DFT results

Formula; Symmetry; Method; Result
triclinic IrTe₈I₅; #2; r2SCAN+rVV10 shifted to the HSE06 gap; "long-wavelength index of refraction 3.68; high-frequency dielectric constant ε∞ 13.6; real part of the complex refractive index at 589 nm 4.88; Δn(λ → ∞) 0.643; birefringence at 589 nm 0.710; energy at which direct absorption first reaches 1 per micrometre 1.42 eV"
monoclinic Fe(TeO₃)F; #14; r2SCAN+U shifted to the HSE06 gap; "long-wavelength index of refraction 2.04; high-frequency dielectric constant ε∞ 4.14; real part of the complex refractive index at 589 nm 2.11; Δn(λ → ∞) 0.146; birefringence at 589 nm 0.172; Vd 17"
CaAg2SnS4; I222; r2SCAN shifted to the HSE06 gap; "long-wavelength index of refraction 2.44; high-frequency dielectric constant ε∞ 5.96; real part of the complex refractive index at 589 nm 2.63; Δn(λ → ∞) 0.148; birefringence at 589 nm 0.196; energy at which direct absorption first reaches 1 per micrometre 2.56 eV"
Cs2AgPuCl6; Fm-3m; r2SCAN+rVV10 shifted to the HSE06 gap; "long-wavelength index of refraction 1.73; high-frequency dielectric constant ε∞ 2.98; real part of the complex refractive index at 589 nm 1.75; Vd 36; energy at which direct absorption first reaches 1 per micrometre 3.52 eV; calculated offset of the absorption onset above the band gap 0.38 eV"